Calculated properties

Within mBEEF, MgZnZr2P4O16 (space group C2/m, No. 12) (remark: doubtful: it includes the strain energy of another functional's geometry) is found to have an energy of formation of -2.87 eV per atom. Within SG4, CaAgTe2 (space group P4/mmm, No. 123) is found to have an energy of formation of -0.67 eV per atom. Sc2GeSe (space group Fmmm, No. 69) was studied in SOGGA (remark: doubtful: it includes the strain energy of another functional's geometry), where its energy of formation equals -1.27 eV per atom. Within SevenNet-l3i5 (machine-learned potential), KGaSiS4 (space group I-4, No. 82) is found to have an energy of formation of -0.87 eV per atom. O2BrF (space group Cc, No. 9) was studied in LDA (remark: doubtful: it includes the strain energy of another functional's geometry), where its energy of formation equals -0.36 eV per atom. MnFe3PtNi3 (space group Imm2, No. 44) was studied in PBEsol, where its energy of formation equals -0.06 eV per atom. NaAgO2 (space group Cmcm, No. 63) was studied in PBEsol, where its energy of formation equals -0.72 eV per atom. Within PET-OMat-S (machine-learned potential), Zr3As (space group I-4, No. 82) is found to have an energy of formation of -0.72 eV per atom.